At the r2SCAN+U fit to orders, mean field level, KFeO2 in P3121 (transition: Néel) shows a mean-field Néel temperature T_N from energy mapping of 1350 K.